{"compound": "wurtzite AlN with Gd on 8.33% of the cation sites", "system": "(0001) film at +3% biaxial strain, one quasi-random Al44Gd4N48 cell, single domain", "method": "GGA-PBEsol", "remark": "not checked against measurements", "33 component of the piezoelectric stress tensor e [C/m²]": 2.42, "31 component of the piezoelectric stress tensor e [C/m²]": -0.54, "15 component of the piezoelectric stress tensor e [C/m²]": -0.16, "effective e31 of a clamped film [C/m²]": -1.64}
{"compound": "polar Pca2₁ phase of Hf0.5Zr0.5O2 with 6.25 cat.% La and 6.25 cat.% Ta", "system": "film orientation (001), biaxial strain 0%, alloy model: one Hf14Zr14La2Ta2O64 SQS, domain state: single, tensor axes: 1 = long axis, 3 = P direction from the fluorite reference", "method": "r²SCAN", "remark": "not checked against measurements", "33 component of the piezoelectric stress tensor e [C/m²]": -1.55, "31 component of the piezoelectric stress tensor e [C/m²]": -2.28, "32 component of the piezoelectric stress tensor e [C/m²]": -1.66, "15 component of the piezoelectric stress tensor e [C/m²]": -0.35, "24 component of the piezoelectric stress tensor e [C/m²]": 0.69}
{"compound": "Ca,O-codoped wurtzite AlN with 2.08% of the cation sites occupied by Ca and 2.08% of the anion sites by O", "system": "single-domain, fully relaxed Al47CaN47O supercell, one special quasi-random structure", "method": "GGA-PBEsol", "remark": "not checked against measurements", "33 component of the piezoelectric stress tensor e [C/m²]": 1.63, "31 component of the piezoelectric stress tensor e [C/m²]": -0.65, "15 component of the piezoelectric stress tensor e [C/m²]": -0.35, "effective e31 of a clamped film [C/m²]": -1.17}
{"compound": "wurtzite Zn0.67Mg0.33O with Sr on 8.33% of the cation sites", "system": "stress-free, one quasi-random Zn28Mg16Sr4O48 cell, single domain", "method": "GGA-PBEsol", "remark": "not checked against measurements", "33 component of the piezoelectric stress tensor e [C/m²]": 1.51, "31 component of the piezoelectric stress tensor e [C/m²]": -0.56, "15 component of the piezoelectric stress tensor e [C/m²]": -0.48, "effective e31 of a clamped film [C/m²]": -1.45}